First-principles data

optB88-vdW//rev-vdW-DF2 run on CHNH(ads) → CH(ads) + NH(ads) on Ru(0001) (remark: the same calculation in rev-vdW-DF2 missed its lab check) finished: transition-state energy relative to the adsorbed reactant = 0.89 eV